A neutral vacancy on the manganese sublattice (VMn) in MnTa₃ (Pm-3n) (simulation box of 32 atoms) was studied in hybrid DFT (HSE06), where its density of states within about 0.4 eV of the Fermi energy equals 0.683 states/eV per atom.